Calculated properties

formula	symmetry	case	theory	remark	highest phonon wavenumber at q = 0 (without LO–TO splitting) [cm⁻¹]
Al3 Ba3 Ge2 Si1 Zn6	C2	-	PET-OMat-S (machine-learned potential)	without LO-TO splitting	282
C₂₀H₈Cl₄N₂	P2₁/c	under 2 GPa	rVV10	without LO-TO splitting	3164
Mg1 O8 Te2 Zn1	P2	-	CHGNet 0.3.0 (machine-learned potential)	without LO-TO splitting	696
CdHgZn6Te8	Cm	-	Stillinger-Weber (force field)	without LO-TO splitting	274